KMgAgTe2 (I-4m2, tetragonal) was studied in SCAN, where its calculated bandgap energy equals 1.79 eV. Within r2SCAN, Sc5AuS8 (F-43m, cubic) (on the lattice of Sc5AgS8) is found to have a calculated bandgap energy of 1.23 eV. Within TASK, AuBiOSe (P4/nmm, tetragonal) (on the lattice of AgBiOSe) is found to have a calculated bandgap energy of 0.57 eV. Within HLE17, SrPbO2 (Pmmn, orthorhombic) (on the lattice of SrSnO2) is found to have a calculated bandgap energy of 1.53 eV.